DFT results

Compound	Method	Remark	Result
grain boundary diffusion of Al along the Σ5 (310)[001] symmetric tilt grain boundary in fcc Ir	PBEsol	the same calculation in r2SCAN missed its lab check	substitutional aluminum energy relative to the most stable aluminum state there 0.00 eV; energy of the Al_Ir–V_Ir pair relative to the most stable Al state there 1.56 eV; ΔE of the Al interstitial or interstitialcy vs. the most stable Al configuration there 0.76 eV
Al diffusion along the (10-11)[1-210] symmetric tilt grain boundary in hcp Ru	r²SCAN	this method missed its lab check	substitutional aluminum energy relative to the most stable aluminum state there 0.00 eV; energy of the Al_Ru–V_Ru pair relative to the most stable Al state there 1.96 eV